First-principles data

crystal & space group & system & expt. & theory & remark & result \\
\hline
NaFeHf$_2$O$_6$ & Amm2, #38 & - & - & CHGNet 0.3.0 (machine-learned potential) & not the ground state & K$_0$ 133 GPa \\
Ba2LiScO4 & P4/mmm & -0.5% biaxial strain in the (001) plane & - & GGA-PBEsol & - & reciprocal of the direction-averaged inverse hole effective mass 0.911 m_0; ΔE vs. the undeformed cell 0.662 meV per atom; mean biaxial stress (tension positive) -1.080 GPa \\
SnGe$_4$Pb & P3m1, #156 & - & - & rSCAN & - & electronic density of states near the Fermi level (within about 0.2 eV) 0.092 states/eV per atom \\
In$_3$Al$_2$N$_4$Sb & Cm, #8 & - & - & HSE & - & theoretical energy gap 0.00 eV \\
KScHf$_2$O$_6$ & Amm2, #38 & - & - & r²SCAN & - & volume per atom 13.6 Å3/atom \\
half-Heusler ZrNiGe & F-43m & - & - & MACE-MPA-0 (machine-learned potential) & - & lowest zone-centre optic mode frequency (negative when imaginary) 207.0 1/cm \\
FePd$_2$PtNi$_4$ & P4mm, #99 & - & - & r²SCAN & - & volume per atom 12.6 Å3/atom \\
Ga$_5$P$_4$Sb & Imm2, #44 & - & - & revPBE+D3(BJ) & doubtful: it includes the strain energy of another functional's geometry & ΔE$_f$ -0.27 eV atom⁻¹ \\
GeMoS4 & Imma & on the lattice of SnMoS4 & - & GGA-PBE & - & electronic density of states near the Fermi level (within about 0.4 eV) 0.451 states/eV per atom \\
Al2PAs & P-4m2 & - & - & GGA-PBEsol & - & lowest zone-centre optic mode frequency (negative when imaginary) 113.9 1/cm \\
zinc-blende InP & F$\bar{4}$3m, #216 & (001)-plane biaxial strain: +1% & unstrained InP (zincblende, F-43m): band gap 1.34 eV (300 K, direct) & HSE & - & theoretical minimum vertical band gap 1.212 eV \\
MgCd$_3$S$_4$ & Amm2, #38 & ε_[001] = -4.5%, uniaxial & - & PET-OMat-S (machine-learned potential) & - & ΔE vs. the undeformed cell 4.276 meV per atom; axial stress under uniaxial loading (tensile positive) -1.122 GPa \\